r2SCAN run on Ge₂ZrTiO₈ [P2, No. 3] finished: mean atomic volume = 11.6 Å³/atom